Calculated properties

| formula | theory | remark | thermodynamic threshold (T = 0 K) [eV] |
|---|---|---|---|
| the gas-phase ion-pair formation e⁻ + TaO(OH)2 → Ta(OH)2⁺ + O⁻ + e⁻ | ωB97M-V//ωB97X-D3(BJ) | not checked against measurements; a ground state's spin is unsure | 13.26 |
| gas-phase dissociative ionization e⁻ + GeMe(NH2) → GeMe + NH2⁺ + 2 e⁻ | ωB97M-V//ωB97X-D3(BJ) | not checked against measurements | 14.87 |
| gas-phase ion-pair dissociation e⁻ + HfCl₃(OH) → HfCl₂(OH)⁺ + Cl⁻ + e⁻ | r2SCAN-D4//ωB97X-D3(BJ) | not checked against measurements | 9.07 |
| gas-phase EI fragmentation pathway CFClI₂ + e⁻ → CFClI + I⁺ + 2e⁻ | B2GP-PLYP-D3(BJ)//ωB97X-D3(BJ) | this method's mean absolute error is over its lab check's limit | 12.08 |